formula & space group & functional & remark & electron effective mass m* [m_e] \\
\hline
trigonal Al₃Ga₃P₄As₂ & P3m1 & DFT-LDA & - & 0.35 \\
tetragonal NaBaAgSnS₄ & I4̄ & DFT (r2SCAN) & - & 0.33 \\
trigonal Mg₂MnHgTe₄ & P3m1 & r2SCAN+rVV10 & not the ground state & 0.15 \\
rhombohedral CdLuAsS & R3m & DFT (PBEsol) & - & 0.19 \\
monoclinic Au₂SiS₃ & Cc & PBEsol+D3(BJ) & - & 0.39 \\
CsRbAuI & F-43m & DFT (PBEsol) & - & 0.38 \\
orthorhombic SrPbHf₂O₆ & Imm2 & r2SCAN+rVV10 & - & 0.48 \\
tetragonal CaCdF₄ & I4₁/amd & DFT (r2SCAN) & - & 0.53 \\